orthorhombic cesium tin fluoride Cs<sub>2</sub>SnF<sub>4</sub> (Pnma) | r2SCAN meta-GGA | density: 4.75 g/cm³ | energy above competing phases: -13 meV/atom | cohesive energy: 3.93 eV/atom
cubic intermetallic Zr<sub>6</sub>RhGa (F4<sub>1</sub>32) | OFR2 | density: 7.42 g/cm³ | states at Fermi level: 1.04 per eV per atom
cubic CaZr<sub>3</sub>N<sub>3</sub>H (Pm-3m) | r2SCAN meta-GGA | density: 5.91 g/cm³ | energy above competing phases: 300 meV/atom | cohesive energy: 5.77 eV/atom | states at Fermi level: 0.40 per eV per atom
W8N12H (Cm), no spin | r2SCAN meta-GGA | density: 12.45 g/cm³ | cohesive energy: 6.41 eV/atom | states at Fermi level: 0.165 per eV per atom
Ag3WAsSe3 (R3m) | r2SCAN+rVV10 | density: 6.10 g/cm³ | cohesive energy: 3.68 eV/atom
orthorhombic intermetallic LuY<sub>2</sub>Ni (Pnma) | r2SCAN meta-GGA | density: 6.64 g/cm³ | energy above competing phases: 18 meV/atom | cohesive energy: 4.51 eV/atom | states at Fermi level: 0.95 per eV per atom
orthorhombic Co<sub>3</sub>SbTe<sub>2</sub> (Cmcm) | r2SCAN meta-GGA | density: 8.31 g/cm³ | energy above competing phases: 108 meV/atom | cohesive energy: 3.57 eV/atom | states at Fermi level: 0.43 per eV per atom
monoclinic copper nickel telluride Cu<sub>2</sub>NiTe<sub>2</sub> (P2<sub>1</sub>/m) | r2SCAN meta-GGA | density: 7.76 g/cm³ | energy above competing phases: 45 meV/atom | cohesive energy: 3.49 eV/atom | states at Fermi level: 0.55 per eV per atom
Li4YbZn (P-6m2) | r2SCAN meta-GGA | density: 3.66 g/cm³ | energy above competing phases: 87 meV/atom | cohesive energy: 1.68 eV/atom | states at Fermi level: 0.72 per eV per atom
Ca3Ga2P4 (C2/c) | r2SCAN meta-GGA | density: 3.18 g/cm³ | energy above competing phases: -2 meV/atom | cohesive energy: 3.89 eV/atom; vs experimental value: density 3.174 g/cm³ (monoclinic, single crystal, 200 K, X-ray density)
tetragonal scandium palladium tin silicide Sc<sub>7</sub>Pd<sub>40</sub>Sn<sub>8</sub>Si (I4/mmm), nonmagnetic calculation | r2SCAN meta-GGA | density: 9.67 g/cm³ | cohesive energy: 4.65 eV/atom | states at Fermi level: 0.222 per eV per atom
cubic magnesium nickel boride Mg<sub>3</sub>Ni<sub>20</sub>B<sub>6</sub> (Fm-3m) | r2SCAN meta-GGA | density: 7.61 g/cm³ | energy above competing phases: -10 meV/atom | cohesive energy: 4.94 eV/atom | states at Fermi level: 0.46 per eV per atom
SrNiO3 (P63cm) | r2SCAN+U | density: 5.36 g/cm³ | energy above competing phases: -48 meV/atom
hexagonal zirconium cadmium carbide Zr<sub>2</sub>CdC (P6<sub>3</sub>/mmc) | r2SCAN meta-GGA | density: 6.94 g/cm³ | energy above competing phases: 29 meV/atom | cohesive energy: 5.64 eV/atom | states at Fermi level: 0.53 per eV per atom
orthorhombic MgAl<sub>2</sub>SiO<sub>6</sub> (Cmcm) | r2SCAN meta-GGA | density: 3.60 g/cm³ | energy above competing phases: 8 meV/atom | cohesive energy: 6.24 eV/atom
triclinic K<sub>2</sub>PbSnIBrCl<sub>4</sub> (P-1) | r2SCAN+rVV10 | density: 3.77 g/cm³ | energy above competing phases: 45 meV/atom | cohesive energy: 3.19 eV/atom
tetragonal intermetallic NiPd<sub>3</sub> (I4/mmm) | r2SCAN meta-GGA | density: 11.20 g/cm³ | energy above competing phases: 44 meV/atom | cohesive energy: 4.22 eV/atom | states at Fermi level: 1.07 per eV per atom
tetragonal niobium sulfide Nb<sub>7</sub>S<sub>2</sub> (I4/mmm) | r2SCAN+D4 | density: 7.57 g/cm³ | energy above competing phases: 42 meV/atom | states at Fermi level: 0.85 per eV per atom
tetragonal neodymium magnesium silicide NdMgSi<sub>2</sub> (I4<sub>1</sub>/amd) | r2SCAN meta-GGA | density: 4.48 g/cm³ | energy above competing phases: -23 meV/atom | states at Fermi level: 0.24 per eV per atom
BaCO3·H2O (Ama2) | r2SCAN+rVV10 | density: 3.65 g/cm³ | energy above competing phases: 59 meV/atom | cohesive energy: 5.15 eV/atom
trigonal beryllium palladium selenide Be<sub>11</sub>PdSe<sub>12</sub> (P321) | r2SCAN meta-GGA | density: 4.42 g/cm³ | energy above competing phases: 413 meV/atom | cohesive energy: 3.66 eV/atom
orthorhombic MgSiN2 (Pna21) | r2SCAN+rVV10 | density: 3.16 g/cm³ | energy above competing phases: -215 meV/atom | cohesive energy: 5.48 eV/atom; vs experimental value: density 3140 kg/m³, or 3.14 g/cm³ (ceramic, 300 K)
monoclinic strontium carbide Sr<sub>2</sub>C<sub>3</sub> (C2/m) | r2SCAN+rVV10 | density: 4.08 g/cm³ | energy above competing phases: -68 meV/atom | cohesive energy: 5.60 eV/atom
Bi3Mn2SbS8 (Cm) | r2SCAN+rVV10 | density: 5.70 g/cm³ | energy above competing phases: 5 meV/atom | cohesive energy: 3.61 eV/atom
triclinic TlSb<sub>3</sub>(N<sub>3</sub>)<sub>12</sub> (P1) | r2SCAN+rVV10 | density: 3.28 g/cm³ | cohesive energy: 3.97 eV/atom
orthorhombic hafnium molybdenum oxide HfMoO<sub>5</sub> (Pnma) | r2SCAN meta-GGA | density: 5.40 g/cm³ | energy above competing phases: 87 meV/atom | cohesive energy: 6.47 eV/atom
SrSnF6 (P-31c) | rev-vdW-DF2 | density: 3.86 g/cm³ | energy above competing phases: 17 meV/atom
K2Lu2HfO6 (C2/m) | r2SCAN meta-GGA | density: 6.56 g/cm³ | energy above competing phases: 25 meV/atom | cohesive energy: 6.30 eV/atom
TaVC2 (I41/amd) | r2SCAN meta-GGA | density: 10.38 g/cm³ | energy above competing phases: 66 meV/atom | cohesive energy: 7.52 eV/atom | states at Fermi level: 0.40 per eV per atom
monoclinic lithium zinc molybdenum oxide LiZn<sub>7</sub>Mo<sub>8</sub>O<sub>32</sub> (C2) | r2SCAN meta-GGA | density: 5.54 g/cm³ | energy above competing phases: 27 meV/atom | cohesive energy: 5.04 eV/atom | states at Fermi level: 0.27 per eV per atom
orthorhombic manganese iron silicide MnFe<sub>4</sub>Si<sub>3</sub> (Amm2) | r2SCAN meta-GGA | density: 6.49 g/cm³ | energy above competing phases: 15 meV/atom | cohesive energy: 4.76 eV/atom | states at Fermi level: 0.60 per eV per atom
spinel Li<sub>2</sub>MgMn<sub>3</sub>O<sub>8</sub> | r2SCAN meta-GGA | density: 4.04 g/cm³ | energy above competing phases: -25 meV/atom | cohesive energy: 4.97 eV/atom